At the HSE06//r2SCAN+rVV10 level, a single Ti atom on pristine α-Al$_{2}$O$_{3}$(0001) (remark: the same calculation in r2SCAN+rVV10 missed its lab check on barriers) shows a hopping diffusion barrier in the easiest direction of 0.991 eV.
According to r2SCAN+rVV10, the reaction Al-O + H2O → Al-OH + H-O of one molecule with one Al-O bond in amorphous LaAlO$_{3}$ network (at one 1.76 Å bond picked for a low transition state and for a low product, with the attacked Al bonded to 4 O, and the leaving O to 2 Al and 1 La at angles of 95° and 121° to the bond, at the transition state) (remark: a learned potential made the glass; other bonds change too; the attacked bond doesn't fully break) has an imaginary wavenumber with the rest of the glass held still of 317 cm-1, a distance from the attacked Al to the leaving O of 1.81 Å, a distance from the attacked Al to the molecule's O of 2.53 Å, a distance from the molecule's O to the transferred H of 1.17 Å and a distance from the leaving O to the transferred H of 1.23 Å.
At the LAK on r2SCAN geometries level, an O atom (bonded to 1 In and 3 Zn; 3.13 Å from the defect) at an O vacancy (charge 0; the missing O was bonded to 2 In and 2 Zn; nearest metals In at 1.7 Å, Zn at 1.9 Å, Zn at 2.1 Å, In at 2.9 Å and Zn at 3.2 Å) in a-In-Zn-O (cation ratio In:Zn = 1:5) (remark: such values missed their lab check; a learned potential made the glass; it may ionize in a larger cell) shows a quadrupole coupling C_Q of ¹⁷O of 1.85 MHz.
According to HSE, carbon interstitial near the interface of nitrided SiO$_{2}$ on polar 4H-SiC surfaces (1.8 Å into the amorphous SiO2 from interface 1, the Si face, (0001), of 4H-SiC against nitrided SiO2, bonded to 1 C + 1 H at charge +2, bonded to 1 C + 2 Si at charge -2) (remark: one site in one model; a metastable level; its rebonding leaves an atom further out short of a bond; the defect moves or rebonds away from this site; not converged with the cell's size; this method missed its lab check; includes rebonding) has a vertical level above valence band of 4H-SiC (charge +1 to +2) of -0.38 eV, a relaxation energy after the vertical transition (charge +1 to +2) of 1.05 eV and a mass-weighted displacement ΔQ between the charge states (+2/+1) of 7.6 amu^½ Å.
At the DD-PBE0 on HSE06 geometries level, N on O's site next to N on O's site in MgO in Fm-3m (charge +3, spin 1/2, about C2v symmetry, nucleus: O with 6 Mg at 1.91 to 2.18 Å, 3.03 Å from the atom with the most spin, mean of 2 alike) shows an isotropic ¹⁷O hyperfine coupling a of -1.41 MHz, an axial ¹⁷O hyperfine coupling b (A∥ = a + 2b) of -1.05 MHz, a quadrupole coupling eQVzz/h of ¹⁷O of -0.63 MHz and a net spin on the atom (in its Voronoi cell) of 0.005 electrons.
According to PBE0-D3(BJ)/SMD//B3LYP-D4, oxidation of SiH$_{2}$(SiH$_{3}$)-H at its Si-H bond by H$_{2}$O$_{2}$ with added HF in aqueous solution (cluster model of Si) (stepwise oxidation mechanism, with 3 additional explicit waters, etchant as a preformed complex at 1 M) (remark: this method missed its lab check) has a Gibbs energy barrier at 25 °C (largest rise from the reactants or any minimum reached first) of 129.9 kJ/mol and a log10 of the Eyring rate per bond in s⁻¹ (25 °C, 1 mol/L of preassociated etchant) of -10.0.
At the G0W0@ωB97X-D3(BJ)//ωB97X-D3(BJ) level, gaseous LaCl2(OtBu) (name: (tert-butoxo)dichlorolanthanum) (remark: not checked against measurements) shows a binding energy of occupied level 19 (counted from the highest, with levels of like energy grouped) of 30.4 eV.
According to PBEsol ΔSCF on r2SCAN+rVV10 geometries, an O atom (in C5O5W; bonded to C, and to Ti of the surface; one of 4 alike) of the adsorbed product of the step W(CO)6 → W(CO)5* + CO* on clean (100)-oriented TiN surface (θ = 0.86 nm⁻²) (remark: its lab check passed, but had no case like this; the program warned about the relaxation's electronic state; the product may have lower forms) has a core-level O 1s binding energy (from the Fermi level, calibrated to one measured line) of 532.87 eV.
According to rev-vdW-DF2 + harmonic transition-state theory, C out-diffusion at the Mo(111) surface (C_sub → C_ads at 1.9 atoms nm⁻², minimum-energy sites, subsurface site taken within the first 2.15 Å) (remark: this method missed its lab check) has a log10 of the rate constant in s⁻¹ (200 °C) of -2.8, a log10 of the rate constant in s⁻¹ (300 °C) of 0.0 and a log10 of the rate constant in s⁻¹ (400 °C) of 1.9.
According to binary-encounter-Bethe (BEB) theory on G0W0 levels//ωB97X-D3(BJ), gaseous Rh(C4H6) (name: (butadiene)rhodium) (remark: not checked against measurements) has a total electron-impact ionization cross section at 8 eV of 0.409 Å², a total electron-impact ionization cross section at 10 eV of 1.80 Å², a total electron-impact ionization cross section at 12 eV of 3.33 Å², a total electron-impact ionization cross section at 15 eV of 5.84 Å², a total electron-impact ionization cross section at 20 eV of 9.84 Å² and a total electron-impact ionization cross section at 30 eV of 15.1 Å².
At the DD-PBE0 on HSE06 geometries level, B on N's site in BN in F-43m (charge 0, spin 1, about Cs symmetry, nucleus: B with 4 B at 1.59 to 1.74 Å, part of the defect and with the most spin) (remark: the ground state is unsure) shows an isotropic ¹¹B hyperfine coupling a of -7.03 MHz, an axial ¹¹B hyperfine coupling b (A∥ = a + 2b) of -17.4 MHz, a quadrupole coupling eQVzz/h of ¹¹B of -3.77 MHz and a net spin on the atom (in its Voronoi cell) of 0.722 electrons.
At the HSE level, a Ca atom occupying a Ga lattice site (Ca$_{\mathrm{Ga}}$) in gallium nitride GaN (charge 0, spin 1/2, about Cs symmetry, nucleus: Ca with 4 N at 2.20 to 2.26 Å, part of the defect, 2.26 Å from the atom with the most spin) shows a quadrupole coupling eQVzz/h of ⁴³Ca of -3.74 MHz, a field-gradient asymmetry η of 0.28, a net spin on the atom (in its Voronoi cell) of 0.042 electrons, a net s spin on the atom (in its PAW sphere) of 0.004 electrons, a net p spin on the atom (in its PAW sphere) of 0.011 electrons and a net d spin on the atom (in its PAW sphere) of 0.027 electrons.
According to PBEsol (partly with r2SCAN force constants) + T-matrix and Boltzmann transport, a W atom occupying an Al lattice site (W$_{\mathrm{Al}}$) in aluminum nitride AlN (defect charge +2, spin moment 1 μ$_{B}$, n$_{def}$ = 1×10²⁰ cm⁻³, scattering by free carriers excluded, direction-averaged) (remark: the same calculation in r2SCAN missed its lab check on dopants that give free carriers; the defect's scattering is probably a little low; leaves out scattering by the defect's spin or reorientation; from a small supercell, whose images affect the defect strongly; the force constants are rough; sensitive to a small gap between the defect's levels) has a lattice thermal conductivity at 300 K (with only the defect's force-constant change) of 147 W/(m K).
At the dielectric-dependent r2SCAN hybrid on r2SCAN geometries level, Cd_Ga at the Sb core of the 90° Shockley partial dislocation in gallium antimonide GaSb in F$\bar{4}$3m, #216 (Burgers vector 1/6⟨112⟩, line along ⟨110⟩, glide plane (111), core structure: glide set, with the double-period reconstruction, one defect per 17.3 Å of line) (remark: the same calculation in r2SCAN missed its lab check in Si; includes the potential of a charged line, which depends on the cell; an electronic state is unsure) shows a binding energy to the dislocation (positive if they attract, charge -1) of 0.62 eV.
At the RPBE on rescaled r2SCAN geometries level, He bound to the W vacancy in tungsten carbide WC in P$\bar{6}$m2, #187 (He coordination: 6 C + 8 W) (remark: not checked against measurements) shows a binding energy of interstitial He to the vacancy (positive if they attract, without zero-point energy) of 4.06 eV and a binding energy of interstitial He to the vacancy (positive if they attract, with zero-point energy from r2SCAN) of 4.08 eV.
According to RPBE//rev-vdW-DF2, the reaction Ru(C6H6)(tmm)* → Ru(C6H6)* + tmm* on Ru(0001) precovered with 7.5 NH per nm² (1.59 nm² cell, tmm: trimethylenemethane) (remark: the layer has a lower arrangement that the search missed; the barrier may be too high, as the path starts above the reactants' lowest state) has an energy of the transition state relative to the gas-phase reactant of 3.63 eV.
According to harmonic transition-state theory on rev-vdW-DF2, the reaction SiBrI2* → SiI2* + Br* on Si-terminated ZrSi2(021) (axes c < a < b) (remark: this method missed its lab check on barriers) has a log10 of the forward rate constant in s⁻¹ (200 °C) of 8.2, a log10 of the forward rate constant in s⁻¹ (300 °C) of 9.0, a log10 of the forward rate constant in s⁻¹ (400 °C) of 9.6 and a log10 of the backward rate constant in s⁻¹ (300 °C, per site at unit coverages) of 1.6.
At the ωB97M-V//r2SCAN+rVV10 level, the reaction Cr* + F* + Sn(acac)2(g) → Cr(acac)* + SnF(acac)(g) at a top Cr atom (originally bonded to 5 F) on CrF3(01-12) at its fivefold site (1.27 nm² cell) (remark: not checked against measurements) shows a reaction energy of the ligand's uptake of -1.72 eV.
At the DFT-LDA level, tetragonal HfO$_{2}$:Al,P (P42/nmc, 3.12% Al and 3.12% P relative to all cations) (zero stress, one Hf$_{30}$AlPO$_{64}$ special quasirandom structure (SQS)) (remark: not checked against measurements; the tetragonal cell is distorted, and is tetragonal only on average) shows a shortest edge of the pseudocubic cell of 4.999 Å, a middle edge of the pseudocubic cell of 5.000 Å and a longest edge of the pseudocubic cell of 5.113 Å.
According to optB88-vdW//rev-vdW-DF2, the elementary step Co(CH$_{2}$CHCH$_{2}$)(CO)$_{3}$* → Co(CH$_{2}$CHCH$_{2}$)(CO)$_{2}$* + CO* on CoSi(100) (Co/Si termination) precovered with 6.4 Cl per nm² (supercell area of 1.56 nm²) (remark: the same calculation in rev-vdW-DF2 missed its lab check on clean surfaces' barriers; the surface itself rearranges; the layer rearranges into a higher form than its reference, and a lower one may exist; the barrier may be too high, as the path starts above the reactants' lowest state; the saddle has no imaginary mode on a rigid slab) has an activation barrier from the adsorbed reactant of 0.99 eV.
At the r²SCAN level, vacancy-assisted Zn migration in Mo$_{3}$Al intermetallic in Pm$\bar{3}$n, #223 (substitutional on the Mo site, paired with V_Mo) shows a Bader charge of Zn (at the transition state) of -0.43 e, a magnetic moment of Zn (at the transition state) of 0 μB, a relaxation volume (at the transition state) of -0.8 Å³, a shortest Zn-Al distance (at the transition state) of 2.56 Å and a shortest Zn-Mo distance (at the transition state) of 2.56 Å.
According to r2SCAN+rVV10, the band of the Si-O stretch of O bonded to three Hf and Si (mixed with the bend of OH bonded to two Hf; 2 modes per cell) at the reacting site after the step O-H* + Si2Cl6 → O-Si(SiCl3)Cl2* + HCl (SiCl3 = trichlorosilyl) on hydroxylated m-HfO$_{2}$($\bar{1}$11) with 2.3 terminal and 2.3 bridging OH groups per nm² (1.3 nm² surface cell) (remark: not checked against measurements; the product may have lower forms) has an infrared intensity (per cell, field normal to the surface) of 47 km/mol.
At the binary-encounter-Bethe (BEB) theory on G0W0 levels//ωB97X-D3(BJ) level, gaseous Y(tBu)Cl2 (name: (tert-butyl)dichloroyttrium) (remark: not checked against measurements) shows an electron-impact ionization rate coefficient (Maxwellian electrons, kT = 2 eV) of 7.6e-16 m³/s, an electron-impact ionization rate coefficient (Maxwellian electrons, kT = 3 eV) of 5.7e-15 m³/s, an electron-impact ionization rate coefficient (Maxwellian electrons, kT = 5 eV) of 3.5e-14 m³/s and an electron-impact ionization rate coefficient (Maxwellian electrons, kT = 10 eV) of 1.7e-13 m³/s.
According to HSE06 ΔSCF on r2SCAN geometries, a metal with a share of the trapped electrons at an O vacancy holding one H (charge -1; with two electrons trapped on metals) in a-InGaZnO (In:Ga:Zn = 4:1:1) (remark: not checked against measurements; a learned potential made the glass; without the cell's charged background, about 0.2 eV higher per unit of positive charge; most sites may ionize in a larger cell; some sites aren't minima in HSE06; some sites include a lasting rearrangement of the glass; most sites are probably less stable than at charge +1) has a core-level Ga 2p binding-energy shift (relative to its element's mean in the defect-free film, mean over 9 sites where that is Ga) of -0.40 eV, a core-level Ga 2p binding-energy shift (relative to its element's mean in the defect-free film, lowest of 9 sites where that is Ga) of -0.68 eV, a core-level Ga 2p binding-energy shift (relative to its element's mean in the defect-free film, highest of 9 sites where that is Ga) of -0.04 eV, a core-level In 3d binding-energy shift (relative to its element's mean in the defect-free film, mean over 33 sites where that is In) of -0.31 eV, a core-level In 3d binding-energy shift (relative to its element's mean in the defect-free film, lowest of 33 sites where that is In) of -0.84 eV and a core-level In 3d binding-energy shift (relative to its element's mean in the defect-free film, highest of 33 sites where that is In) of 0.23 eV.
According to HSE, a Si–C defect pair (Si$_{\mathrm{Zr}}$–C$_{\mathrm{O}}$) in monoclinic ZrO$_{2}$ (most stable configuration of each charge state) (remark: not checked against measurements) has a lowest principal value of the elastic dipole (positive if it expands the crystal) (charge -2, Fermi level at the valence band top) of 1.2 eV, a middle principal value of the elastic dipole (positive if it expands the crystal) (charge -2, Fermi level at the valence band top) of 8.6 eV and a highest principal value of the elastic dipole (positive if it expands the crystal) (charge -2, Fermi level at the valence band top) of 14.4 eV.
According to transition-state theory on HSE06-D3(BJ)//r2SCAN+rVV10, the reaction O-WF5* + H2S → O-WF4(SH)* + HF (co-reactant's ligand exchange; following O-H* + WF6 → O-WF5* + HF; the grafted W is bonded to one O of the surface) on α-cristobalite SiO2(101) with 4.9 single silanols per nm² (1.63 nm² cell) (remark: r2SCAN+rVV10 missed its lab check on barriers; a higher saddle may lie on the way) has a log10 of the rate of crossing the barrier in s⁻¹ (from the gas at 1 Torr, per free site, 100 °C) of -9.3, a log10 of the rate of crossing the barrier in s⁻¹ (from the gas at 1 Torr, per free site, 200 °C) of -7.4, a log10 of the rate of crossing the barrier in s⁻¹ (from the gas at 1 Torr, per free site, 300 °C) of -6.2, a log10 of the rate of crossing the barrier in s⁻¹ (from the gas at 1 Torr, per free site, 400 °C) of -5.3, a log10 of the rate constant of crossing the barrier in s⁻¹ (from the adsorbed state, 100 °C) of -4.7 and a log10 of the rate constant of crossing the barrier in s⁻¹ (from the adsorbed state, 200 °C) of -1.8.
At the r²SCAN level, a vacancy–F defect pair (V$_{\mathrm{In}}$–F$_{\mathrm{O}}$) in bixbyite In$_{2}$O$_{3}$ in Ia$\bar{3}$, #206 (In site with O coordination number 6 and average bond distance 2.19 Å, supercell moment 1 μB for charge +1, 0 μB for charge 0) (remark: one charge is never the lowest (negative U); this method missed its lab check) shows a transition level above valence band (+1/0) of 1.06 eV and a transition level below conduction band (+1/0) of 0.61 eV.
According to HSE, a near-interface Si vacancy in HfO$_{2}$/Si(001) (0.3 Å into the Si from interface 2, the lower (001) face of Si against HfO2, at a site bonded to 2 O + 2 Si) (remark: one site in one model; one charge is only metastable; includes a wider rearrangement of the stack; not converged with the cell's size; this method missed its lab check) has a vertical level above valence band of Si (charge -2 to -1) of 1.31 eV, a relaxation energy after the vertical transition (charge -2 to -1) of 0.00 eV and a mass-weighted displacement ΔQ between the charge states (-1/-2) of 2.0 amu^½ Å.
At the RPBE//r2SCAN+rVV10 level, the etch reaction MgF2(s) + H(Me2amd)(g) → MgF(Me2amd)(g) + HF(g) (Me2amd = N,N'-dimethylacetamidinate) of MgF$_{2}$ in its bulk form in P42/mnm (remark: only r2SCAN+rVV10 has a lab check's verdict) shows an overall reaction energy per atom removed of 3.09 eV.
According to RPBE//rev-vdW-DF2, the reaction MoF5(g) + 17/8 Si2H6(g) → MoSi2(s) + 1/4 SiF4(g) + 2 SiF2(g) + 51/8 H2(g) (remark: this method missed its lab check, putting depositions too far uphill) has an electronic reaction energy of -3.91 eV, a reaction free energy with each gas at 1 bar (200 °C) of -6.98 eV, a reaction free energy with each gas at 1 bar (300 °C) of -7.55 eV and a reaction free energy with each gas at 1 bar (400 °C) of -8.13 eV.
According to PBEsol ΔSCF on r2SCAN+rVV10 geometries, a surface Ti atom (bonded to 9 Ti, and to O of the adsorbate; level with the adsorbate-free surface's top heavy atom) beside reacted EtOH (split into C2H5O (on Ti) and H (on Ti)) on pristine Ti(0001) (θ = 0.84 nm⁻²) (remark: its lab check passed, but had no case like this; other products may be lower) has a core-level Ti 2p3/2 binding energy (from the Fermi level, calibrated to one measured line) of 453.81 eV and a core-level Ti 2p3/2 binding-energy shift (relative to the substrate's own line) of 0.08 eV.
According to r²SCAN, interstitial Ru at the perfect 60° dislocation in Si in Fd$\bar{3}$m, #227 (Burgers vector 1/2⟨110⟩, line along ⟨110⟩, glide plane (111), core structure: glide set, with a 5/7 ring and its core atoms paired along the line, one defect per 15.4 Å of line) (remark: this method missed its lab check) has a binding energy to the dislocation (positive if they attract, Fermi level 0.21 eV above the valence band) of 0.94 eV and a binding energy to the dislocation (positive if they attract, Fermi level 0.34 eV above the valence band) of 0.94 eV.